DFT results

monoclinic In₂Ga₅As₇ [Cm], Cm order with 33% unlike pairs
functional: DFT (PBE)
total energy with respect to the Cm configuration with 48% unlike-atom pairs: 1.533 meV atom⁻¹